Calculated properties

MgAgF4 (P21/c), neutral O interstitial, 24-atom cell by HSE12 → density of states within about 0.4 eV of the Fermi level 0.094 states/eV per atom